Calculated properties

Compound; Space group; System; Functional; Remark; Result
orthorhombic ordered Ba0.5Ca0.5Au; Amm2, #38; -; r²SCAN; -; field gradient's asymmetry (Ba) 0.61
cubic Sc4Au3LaO12; Im-3, #204; p-type carriers; HSE06 + spin-orbit coupling; -; "Seebeck coefficient at 300 K (doping 1e+18 per cm³) 755 μV/K; Seebeck coefficient at 300 K (doping 1e+19 per cm³) 557 μV/K; Seebeck coefficient at 300 K (doping 1e+20 per cm³) 358 μV/K; Seebeck coefficient at 300 K (doping 1e+21 per cm³) 159 μV/K"
tetragonal W2Ca3N6; I4/mmm, #139; p-type carriers; HSE06 + spin-orbit coupling; -; "Seebeck coefficient at 300 K (doping 1e+19 per cm³) -2 μV/K; Seebeck coefficient at 300 K (doping 1e+20 per cm³) -2 μV/K; Seebeck coefficient at 300 K (doping 1e+21 per cm³) 4 μV/K"
Zr3TaCo8; R3m; -; r²SCAN + spin-orbit coupling; -; "orbital moments (spins along c, Ta) 0.065 μB; orbital moments (spins along a, Ta) 0.059 μB"
monoclinic TiLa2CaO6; P21/c, #14; -; r²SCAN; -; electron polaron mass 6.1 m_e
rhombohedral Nb2Ba4TeO12; R3m, #160; Nb-site vacancy, 3a position with (x, y, z) = (0, 0, 0.29); r²SCAN with HSE06 band edges; -; "unpaired electrons (charge -2) 1; unpaired electrons (charge -3) 0.00"
CaAl2SiO6; Cc; Mn on Al's site, site 4a at 0.3 0.4 0.97, in the growth that favours it most; r²SCAN with HSE06 band edges; further charges may be stable; formation energy with Fermi level in mid gap 1.31 eV
tetragonal Zr3GeO8; I-42m, #121; Nb at the Zr position, 2a site, fractional coordinates 0, 0, 0, growth limit where the defect forms most readily; r²SCAN with HSE06 band edges; -; "formation energy with Fermi level at valence band top (charge +1) -2.65 eV; formation energy with Fermi level at valence band top (charge 0) 0.82 eV; formation energy with Fermi level at valence band top (charge -1) 5.74 eV"
trigonal Ga2Mn3VC2; P3m1, #156; -; r²SCAN + spin-orbit coupling; -; "orbital moments (spins along c, V) 0.013 μB; orbital moments (spins along a, V) 0.010 μB"
orthorhombic NiCoLa; Imma, #74; -; r²SCAN + spin-orbit coupling; -; "orbital moments (spins along [0 −0.91 1], La) -0.004 μB; orbital moments (spins along [0 −0.91 1], Co) 0.072 μB; orbital moments (spins along [0 −0.91 1], Ni) 0.008 μB; orbital moments (spins along [0 1 0.45], La) -0.001 μB; orbital moments (spins along [0 1 0.45], Co) 0.068 μB; orbital moments (spins along [0 1 0.45], Ni) 0.014 μB"
LiV3I8; R-3m; -; r²SCAN; -; "magnon bandwidth 38 meV; spin wave stiffness 118 meV Å²; exchange stiffness 0.98 pJ/m"
monoclinic UNa2GeSe4; P2/m, #10; -; r²SCAN+rVV10; -; energy above hull 38 meV/atom
rhombohedral IrMnS3; R-3, #148; -; r²SCAN; -; "quadrupole coupling size (Ir) 74.1 MHz; highest NQR line (Ir) 37.0 MHz"
orthorhombic AlIrCa; Pbcm, #57; recoil-free γ-ray resonance absorption by iridium-193; r²SCAN; -; "quadrupole splitting (Ir) 2.63 mm/s; field gradient Vzz (Ir) 16.6 ×10²¹ V/m²; field gradient's asymmetry (Ir) 0.40"
rhombohedral Ce3NaCs4Se8; R-3m, #166; -; HSE; -; sizes of the largest moments within atomic spheres (Ce) 1.00 μB
tetragonal AlCaSr2; P4mm, #99; -; r²SCAN; -; "field gradient's asymmetry (Ca) 0.00; field gradient's asymmetry (Al) 0.00"
tetragonal NiLaCa2Ba; P4/mmm, #123; -; r²SCAN; -; "states at Fermi level 0.73 per eV per atom; unenhanced Sommerfeld coefficient 8.65 mJ/(mol K²)"
orthorhombic FeCu3BiY2Sr3O12; Amm2, #38; -; r²SCAN + spin-orbit coupling; -; "orbital moments (spins along a, Fe) 0.016 μB; orbital moments (spins along b, Fe) 0.016 μB"
monoclinic PuLaK2Se4; P2/m, #10; -; r²SCAN+rVV10; -; computed band gap with spin-orbit coupling 0.76 eV
hexagonal antiperovskite Ba3SbN; -; N self-interstitial; r²SCAN+rVV10 with HSE06 band edges; -; transition level above valence band (+2/+1) 0.26 eV
Ga2AsP(110)–Ru2Si interface; -; -; r²SCAN; -; interface energy 0.15 J/m²
CsAu2SbSe4; I222; -; r²SCAN+rVV10; -; "quadrupole coupling size (Au) 579 MHz; highest NQR line (Au) 292 MHz"
chalcopyrite copper gallium sulfide; -; neutral Ga-site vacancy, gallium-rich environment; r²SCAN; ends as Cu on Ga's site beside a vacancy of Cu; defect formation energy 2.6 eV
PbS(100) deposited on TeO3(10-11); -; -; r²SCAN+rVV10 with HSE06 band edges; this method missed its lab check; conduction offset (film less substrate) 0.71 eV